DFT results

Within r2SCAN molecular dynamics, the recoil ejection of In from the surface of bare (110)-oriented InP surface (one trajectory with 6.812 eV imparted along the outward normal to In lying 0.64 Å below the uppermost atom and held to the surface by 3 In-P bonds, 1.47 nm² surface cell at 0 K) is found to have a force pulling the In atom back toward the surface at 139.29 fs of 1.00 eV/Å, a force pulling the In atom back toward the surface at 168.51 fs of 0.96 eV/Å, a force pulling the In atom back toward the surface at 197.73 fs of 0.78 eV/Å and a force pulling the In atom back toward the surface at 235.29 fs of 0.37 eV/Å.

The recoil ejection of In from the surface of bare (110)-oriented In0.5Ga0.5As surface (9.646 eV recoil of an In lying 0.71 Å below the topmost atom (3 In-As bonds to the surface) at 50° to the outward normal, random open azimuth, 1.46 nm² supercell, 0 K, one trajectory) was studied in r2SCAN molecular dynamics (remark: may be off, as the trajectory didn't conserve energy well), where its force pulling the In atom back toward the surface at 21.21 fs equals 1.30 eV/Å, its force pulling the In atom back toward the surface at 40.77 fs equals 0.94 eV/Å, its force pulling the In atom back toward the surface at 63.86 fs equals 0.63 eV/Å, its force pulling the In atom back toward the surface at 87.7 fs equals 0.48 eV/Å, its force pulling the In atom back toward the surface at 114.83 fs equals 0.09 eV/Å and its force pulling the In atom back toward the surface at 139.7 fs equals 0.12 eV/Å.